First-principles data

model SiOCH: methylated a-SiO2, 2.8 Si-CH3 nm⁻², 1.4 OH nm⁻², reaction O-H* + Ru(EtCp)2 → O-Ru(EtCp)* + EtCpH (Ru(EtCp)2 = bis(ethylcyclopentadienyl)ruthenium) at a full inhibitor layer of butanoic acid (bound by nPrCOOH + OH* → C4H7O2* + H2O; 0.7 per nm²), 1.45 nm² cell, gas at 10 Pa / transition-state theory on r2SCAN+rVV10 (remark: not checked against measurements; one patch of a glass that a learned potential made; the slab may have a lower form; with estimated vibrations) / log10(r_net / s⁻¹) per site at 150 °C, competing reactions neglected -25.5 / log10(r_net / s⁻¹) per site at 250 °C, competing reactions neglected -19.8 / log10(r_net / s⁻¹) per site at 350 °C, competing reactions neglected -15.9
a-Si3N4 with an areal density of 4.3 per nm² for NH2 and 4.3 per nm² for NH, reaction MeSO3H → CH3SO3* + H* (MeSO3H = methanesulfonic acid), 1.16 nm² cell, gas at 10 Pa / transition-state theory on ωB97M-V//r2SCAN+rVV10 (remark: r2SCAN+rVV10 missed its lab check on sticking probabilities; its edge-sharing tetrahedra may be unusually reactive; no saddle was found; one patch of a glass that a learned potential made; the product can fall back, so it assumes a further step that takes 1 s; the slab has a lower form) / log10(r_net / s⁻¹) per site at 150 °C, competing reactions neglected 4.4 / log10(r_net / s⁻¹) per site at 250 °C, competing reactions neglected 3.1 / log10(r_net / s⁻¹) per site at 350 °C, competing reactions neglected 0.4 / log10(r_net / s⁻¹) per site at 450 °C, competing reactions neglected -1.5
amorphous Al2O3 with 7.2 OH/nm², reaction [C5H7O2]* + Mo(cht)(CO)3 → [C5H7O2]Mo(cht)(CO)2* + CO (Mo(cht)(CO)3 = tricarbonyl(cycloheptatriene)molybdenum) at a full inhibitor layer of acetylacetone (enol) (bound by Hacac + OH* → C5H7O2* + H2O; 3.6 per nm²), less one molecule per cell,, 1.11 nm² cell, gas at 10 Pa / transition-state theory on ωB97M-V//r2SCAN+rVV10 (remark: not checked against measurements; a lower path may exist; from a constrained structure, not a true saddle; one patch of a glass that a learned potential made; the slab has a lower form; the top may be a constrained point on the way into the layer; with estimated vibrations) / log10(r_net / s⁻¹) per site at 150 °C, competing reactions neglected -28.6 / log10(r_net / s⁻¹) per site at 250 °C, competing reactions neglected -23.5 / log10(r_net / s⁻¹) per site at 350 °C, competing reactions neglected -20.1
amorphous HfO2 with 6.7 OH per nm², reaction O-H* + Hf(NEtMe)4 → O-Hf(NEtMe)3* + HNEtMe (Hf(NEtMe)4 = tetrakis(ethylmethylamido)hafnium) at a full inhibitor layer of aniline (bound by aniline + OH* → C6H6N* + H2O; 4.2 per nm²), less one molecule per cell,, 1.19 nm² cell, gas at 10 Pa / transition-state theory on rev-vdW-DF2//r2SCAN+rVV10 (remark: not checked against measurements; a surface atom is drawn up, over an unknown barrier; an unconfirmed saddle; crowded by its periodic images; one patch of a glass that a learned potential made; with estimated vibrations) / log10(r_net / s⁻¹) per site at 150 °C, competing reactions neglected -10.1 / log10(r_net / s⁻¹) per site at 250 °C, competing reactions neglected -8.9 / log10(r_net / s⁻¹) per site at 350 °C, competing reactions neglected -8.1